Compound  Symmetry  Method  Remark  top zone-centre optical mode [cm⁻¹]
Ti2Se  P63/mmc  MACE-MPA-0 (machine-learned potential)  without LO-TO splitting  263